Simulation summary

Q: What does r2SCAN with semicore states give for an O atom (bonded to 3 Ga at 1.84 to 1.94 Å) in InGaZnO4 in a low-density amorphous state at 5.24 g/cm³ (non-defective cell, melt-quench realization 2) (remark: such values missed their lab check; a learned potential made the glass)?
A: The NQCC C_Q for ¹⁷O is 4.11 MHz.

Task: estimate the r2SCAN with semicore states result for an O atom (bonded to 1 In, 1 Ga and 2 Zn at 1.83 to 2.17 Å) in amorphous InGaZnO_x (In/Ga/Zn molar ratio 4/1/1) (non-defective cell, melt-quench realization 2) (remark: such values missed their lab check; a learned potential made the glass).
Answer: NQCC C_Q for ¹⁷O -2.48 MHz

Q: What does r2SCAN give for an O atom (bonded to 3 In and 1 Zn at 2.09 to 2.26 Å) in amorphous InGaZnO_x (In/Ga/Zn molar ratio 2/1/3) (non-defective cell, melt-quench realization 2) (remark: such values missed their lab check; a learned potential made the glass)?
A: The NQCC C_Q for ¹⁷O is 3.59 MHz and the asymmetry parameter η of the electric field gradient tensor is 0.32.

Task: estimate the LAK on r2SCAN geometries result for an O atom (of a hydroxyl; neighbours Zn at 1.99 Å (which has 4 O), Zn at 2.01 Å (4 O), Zn at 2.02 Å (4 O); H at 0.995 Å; 1.0 Å from the defect) at interstitial H (charge +1; as a hydroxyl; nearest metals Zn at 2.5 Å, Zn at 2.5 Å, Zn at 2.5 Å, Zn at 2.6 Å and Zn at 2.7 Å) in amorphous In-Zn mixed oxide with a molar In-to-Zn ratio of 1:3 (remark: such values missed their lab check; a learned potential made the glass).
Answer: NQCC C_Q for ¹⁷O -4.51 MHz and asymmetry parameter η of the electric field gradient tensor 0.55